{"compound": "FePd8", "space_group": "I4/mmm", "method": "DFT-PBEsol", "density of states within about 0.2 eV of the Fermi level [states/eV per atom]": 1.018, "spin polarisation near the Fermi level [%]": -21.68, "largest spin moment on one atom [μB]": 3.286}
{"compound": "VAu3", "space_group": "P63/mmc", "method": "DFT-PBEsol", "remark": "not the ground state", "density of states within about 0.2 eV of the Fermi level [states/eV per atom]": 1.076, "spin polarisation near the Fermi level [%]": 51.12, "shear modulus (Hill average) [GPa]": 38.67, "Young's modulus (Hill average) [GPa]": 107.6, "elastic constant C11 [GPa]": 207.4, "elastic constant C12 [GPa]": 152.6}
{"compound": "Ni3Cu4", "space_group": "R3m", "method": "DFT-r2SCAN", "density of states within about 0.2 eV of the Fermi level [states/eV per atom]": 0.712, "spin polarisation near the Fermi level [%]": -53.87, "largest spin moment on one atom [μB]": 0.732}
{"compound": "Ni2Si", "space_group": "Fm-3m", "system": "cell parameters taken from Pd2Si", "method": "DFT (LDA)", "density of states within about 0.2 eV of the Fermi level [states/eV per atom]": 0.831, "mean Fermi velocity [10⁵ m/s]": 4.004, "largest spin moment on one atom [μB]": 0.000}
{"compound": "Ta3Ru3Cu4", "space_group": "P3m1", "method": "r²SCAN-L", "density of states within about 0.2 eV of the Fermi level [states/eV per atom]": 0.942}
{"compound": "Mg2BiI", "space_group": "P4/mmm", "method": "DFT-PBEsol", "density of states within about 0.2 eV of the Fermi level [states/eV per atom]": 0.324, "mean Fermi velocity [10⁵ m/s]": 5.400, "elastic constant C11 [GPa]": 40.44, "elastic constant C12 [GPa]": 51.18, "elastic constant C13 [GPa]": 16.91, "elastic constant C33 [GPa]": 86.84}
{"compound": "Ni2CuTi5", "space_group": "Imm2", "system": "cell parameters taken from Ni2CuAl5", "method": "DFT-r2SCAN", "density of states within about 0.2 eV of the Fermi level [states/eV per atom]": 1.206}
{"compound": "BaSn2", "space_group": "P6/mmm", "method": "OFR2", "density of states within about 0.2 eV of the Fermi level [states/eV per atom]": 0.483}
{"compound": "La2In2Ge2O", "space_group": "I4/mmm", "method": "DFT-HSE06", "density of states within about 0.2 eV of the Fermi level [states/eV per atom]": 0.372}
{"compound": "TaMoAuAl5", "space_group": "Pmm2", "system": "(100) plane strained biaxially by +1%", "method": "vdW-DF-cx", "density of states within about 0.2 eV of the Fermi level [states/eV per atom]": 0.299}
{"compound": "Ti5Fe4Au", "space_group": "P4/mmm", "method": "DFT-HSE06", "density of states within about 0.2 eV of the Fermi level [states/eV per atom]": 0.362}
{"compound": "Fe2CoAlC", "space_group": "P4/mmm", "method": "DFT-r2SCAN", "density of states within about 0.2 eV of the Fermi level [states/eV per atom]": 0.506, "spin polarisation near the Fermi level [%]": -36.42, "largest spin moment on one atom [μB]": 2.114}
{"compound": "Ni7Si", "space_group": "Fm-3m", "method": "DFT-r2SCAN", "density of states within about 0.2 eV of the Fermi level [states/eV per atom]": 0.901, "spin polarisation near the Fermi level [%]": -59.69, "largest spin moment on one atom [μB]": 0.802}
{"compound": "Mo2Ru5", "space_group": "R-3m", "method": "rev-vdW-DF2", "density of states within about 0.2 eV of the Fermi level [states/eV per atom]": 1.161}
{"compound": "Ca2Fe2N3", "space_group": "C2/m", "system": "uniaxial strain ∥ [010]: -0.8%", "method": "DFT-PBEsol", "density of states within about 0.2 eV of the Fermi level [states/eV per atom]": 0.602, "energy relative to the unstrained cell [meV/atom]": 0.350, "uniaxial stress, positive in tension [GPa]": -1.107}
{"compound": "TiCu3", "space_group": "Pm-3m", "system": "cell parameters taken from TiPd3", "method": "DFT-PBEsol", "density of states within about 0.2 eV of the Fermi level [states/eV per atom]": 1.454, "mean Fermi velocity [10⁵ m/s]": 2.319, "spin polarisation near the Fermi level [%]": 37.30, "shear modulus (Hill average) [GPa]": 21.31, "Young's modulus (Hill average) [GPa]": 58.61, "elastic constant C12 [GPa]": 73.58}
{"compound": "CaPdNiGa2", "space_group": "I-4m2", "system": "2.5 GPa", "method": "DFT-PBEsol", "density of states within about 0.2 eV of the Fermi level [states/eV per atom]": 0.488}
{"compound": "InAl4N2As3", "space_group": "I-4m2", "method": "DFT-HSE06", "density of states within about 0.2 eV of the Fermi level [states/eV per atom]": 0.074}
{"compound": "Ir2NiCu2Al5", "space_group": "Cm", "system": "(010) plane strained biaxially by -3%", "method": "HSE12s", "density of states within about 0.2 eV of the Fermi level [states/eV per atom]": 0.318}
{"compound": "BaAlTe2F", "space_group": "P4/mmm", "system": "cell parameters taken from BaScTe2F", "method": "DFT-r2SCAN", "density of states within about 0.2 eV of the Fermi level [states/eV per atom]": 0.264, "shear modulus (Hill average) [GPa]": 25.37, "Young's modulus (Hill average) [GPa]": 61.23, "elastic constant C11 [GPa]": 64.24, "elastic constant C12 [GPa]": 21.90, "elastic constant C13 [GPa]": 20.57}
{"compound": "Ce2Cu2Cd", "space_group": "Immm", "method": "DFT-PBEsol", "remark": "doubtful", "density of states within about 0.2 eV of the Fermi level [states/eV per atom]": 2.522}
{"compound": "Co2IrNi3Ga2", "space_group": "P-4m2", "method": "DFT-PBEsol", "density of states within about 0.2 eV of the Fermi level [states/eV per atom]": 0.829, "spin polarisation near the Fermi level [%]": -42.56, "largest spin moment on one atom [μB]": 1.458}
{"compound": "Li8Cu", "space_group": "C2/m", "method": "WC", "density of states within about 0.2 eV of the Fermi level [states/eV per atom]": 0.430}
{"compound": "TaFe2S4", "space_group": "Cm", "system": "on the lattice of VFe2S4", "method": "DFT-PBEsol", "density of states within about 0.2 eV of the Fermi level [states/eV per atom]": 0.548}